{"formula": "AlGa2N2As", "sg": "Cm", "case": "on the lattice of Ga2AlN2P", "xc": "PBEsol", "density of states within about 0.2 eV of the Fermi level [states/eV per atom]": 0.072}